PBE predicts that karrooite (magnesium dititanate) ((100) biaxial strain, ε = -1%) (remark: doubtful) has a mean electron effective mass of 1.75 electron masses. PBE predicts that PbSnS2 (space group R-3m) has an elastic constant C44 of 44.05 GPa, a Poisson's ratio (Hill average) of 0.255, a longitudinal speed of sound in a polycrystal of 3.890 km/s, a transverse speed of sound in a polycrystal of 2.231 km/s and an elastic Debye temperature of 248.9 K. r2SCAN gives GeSi5N8 (space group R-3m) a static dielectric constant of 12.7. LDA gives HfSiC2 (space group P63mc) a calculated band gap of 0.97 eV. PBEsol predicts that Li4TiO4 (space group Cmcm) (+6.75% shear strain between [001] and [010]) has a calculated band gap of 4.59 eV. PET-OMat-S (machine-learned potential) predicts that In2Sb2SeSTe4 (space group Imm2) (remark: without LO-TO splitting) has a highest zone-center phonon frequency of 176 cm⁻¹. PBEsol gives a free-standing 2D crystal of TiVSe2Te2 (biaxial in-plane strain ε = -1%) a mean distance to the nearest neighbour of 2.551 Å, a height between the outermost atoms of 3.355 Å, a shortest distance from Ti to its first shell of neighbours of 2.484 Å and a longest distance from Ti to its first shell of neighbours of 2.760 Å. PBEsol gives Hg2TeS (space group P4/mmm) a density of states within about 0.2 eV of the Fermi level of 0.459 states/eV per atom and a mean Fermi velocity of 6.929 10⁵ m/s.